Computed values

[DFT-r2SCAN] Ru₄Ge₃Si (No. 146), -1% biaxial strain in the (0001) plane (remark: doubtful: the k-points may have missed a band edge, or a crossing of bands): calculated VBM–CBM gap = 0.19 eV
[PBE+D3(BJ)] NbPtS₄ (No. 12), at 1.5 GPa: calculated VBM–CBM gap = 0.00 eV
[DFT-HSE06] K₂CuGaH₆ (No. 225), at 3 GPa: calculated VBM–CBM gap = 0.00 eV
[HSE06@PBE] AlBN₂ (No. 38), at 4 GPa: calculated VBM–CBM gap = 3.95 eV
[DFT-PBE] Ca3ReH7 (P63/mmc): calculated VBM–CBM gap = 1.43 eV
[PBE0@PBE] SnSi₂O₆ (No. 21): calculated VBM–CBM gap = 5.76 eV
[DFT-PBE] SrCo₃O₄ (No. 221): calculated VBM–CBM gap = 0.00 eV
[GW (G₀W₀@PBE)] B₃SbAs₂ (No. 44): calculated VBM–CBM gap = 1.42 eV